Cs2LiAlI6 [P4/mmm]
functional: PET-MAD-S 1.6 (machine-learned potential)
formation enthalpy: -1.38 eV/atom

Al5Ir [R-3c, rhombohedral], +0.8% biaxial strain in the (0001) plane
functional: DFT (PBEsol)
volume: 15.0 Å³/atom

BiLiO2 [P63/mmc, hexagonal]
functional: r2SCAN meta-GGA
direction-averaged hole mass mh (harmonic mean): 1.610 m0

GaNaO6Zr2 [P4/mmm, tetragonal]
functional: DFT (PBEsol)
volume: 13.6 Å³/atom

Al3BN4 [P-43m, cubic]
functional: PET-MAD-S 1.6 (machine-learned potential)
formation enthalpy: -1.33 eV/atom

demicheleite-(Cl) (bismuth sulfochloride) [Pnma, orthorhombic], +3% biaxial strain in the (001) plane
functional: PBE+D3(BJ)
lowest optical phonon frequency at Γ (imaginary shown as negative): 19.44 cm^-1
mean high-frequency relative permittivity: 7.556
directionally averaged long-wavelength refractive index: 2.749

AlGaIn2O6 [Cm, monoclinic], +1% biaxial strain in the (001) plane
functional: LAK
computed lowest direct bandgap: 2.417 eV

MnCo2 [P-3m1], at 2.5 GPa
functional: DFT-LDA
near-Fermi-level density of states (DOS, window half-width ≈ 0.2 eV): 1.478 states/eV per atom
mean Fermi velocity ⟨vF⟩: 2.983 10⁵ m/s